| formula | space group | system | theory | remark | energy relative to the unstrained cell [meV/atom] |
|---|---|---|---|---|---|
| K₄Sb₂O₅ | Amm2 | ε_[001] = -1.2%, uniaxial | DFT (PBE) | doubtful | 0.452 |